First-principles data

Compound	System	Method	Remark	Result
clean Si(100)-p(2×2) (buckled dimers) + 13.5 F/nm²	one impact of a neutral 5 eV H atom, incident along the normal, aimed at a point 0.1 Å from the highest Si atom, on a line that passes 1.30 Å from F 0.8 Å above the top and 1.50 Å from F 0.6 Å above the top, slab at 0 K, depths below the host's highest atom, negative above it	r2SCAN molecular dynamics	one trajectory, not a mean	ΔPE at 64.5 fs 0.28 eV
uncovered Mo(110) substrate	one impact of a neutral 5 eV Cl atom, incident along the normal, on a line that passes 0.87 Å from Mo at the top and 0.84 Å from Mo 2.1 Å below the top, slab at 0 K, depths below the host's highest atom, negative above it	r2SCAN molecular dynamics	one trajectory, not a mean	ΔPE at 72.8 fs -1.27 eV; ΔPE at 177 fs -1.97 eV; ΔPE at 299.5 fs -0.85 eV; ΔPE at 415.9 fs -1.22 eV; ΔPE at 612.8 fs -1.99 eV
AlN(10-10) slab whose top Al atoms each carry one NH2 and whose top N atoms each carry one H	recoil ejection of NH2 from the surface, kick along the outward normal to the group NH2 as a whole, which has 1 N-Al bond to the surface and whose N lies 0.77 Å below the highest atom, 0.93 nm² cell at 0 K, one trajectory after a recoil of 5.448 eV	r2SCAN molecular dynamics	-	ΔPE at 6.89 fs 1.23 eV; ΔPE at 14.95 fs 2.65 eV; ΔPE at 25.42 fs 3.64 eV; ΔPE at 38.92 fs 4.30 eV; ΔPE at 55.42 fs 4.62 eV; ΔPE at 73.42 fs 4.62 eV
α-cristobalite SiO2(101) with 4.9 Cl per nm²	recoil ejection of Si from the surface, kick along the outward normal to the Si atom, which has 4 Si-O bonds to the surface and lies 3.37 Å below the highest atom, 1.63 nm² cell at 0 K, one trajectory after a recoil of 28.59 eV	r2SCAN molecular dynamics	-	ΔPE at 40.45 fs 19.49 eV; ΔPE at 49.3 fs 20.50 eV; ΔPE at 61.23 fs 20.97 eV; ΔPE at 76.14 fs 21.16 eV; ΔPE at 101 fs 20.44 eV; ΔPE at 132.15 fs 21.21 eV
uncovered Cu(111) substrate	one impact of a neutral 50 eV Ar atom, incident along the normal, on a line that passes 0.71 Å from Cu at the top and 1.90 Å from Cu at the top, slab at 0 K, depths below the host's highest atom, negative above it	r2SCAN molecular dynamics	one trajectory, not a mean	ΔPE at 495.5 fs 10.86 eV
clean Si0.5Ge0.5(100)-p(2×2) surface with buckled dimers	one impact of a neutral 15 eV Ar atom, incident along the normal, aimed at a point 0.1 Å from the highest Si atom, on a line that passes 0.10 Å from Si 0.9 Å below the top and 1.97 Å from Ge 3.1 Å below the top, slab at 0 K, depths below the host's highest atom, negative above it	r2SCAN molecular dynamics	one trajectory, not a mean	ΔPE at 61.9 fs 9.51 eV; ΔPE at 84.9 fs 6.34 eV; ΔPE at 126.9 fs 9.57 eV; ΔPE at 168.9 fs 9.87 eV; ΔPE at 210.9 fs 8.97 eV; ΔPE at 252.9 fs 8.10 eV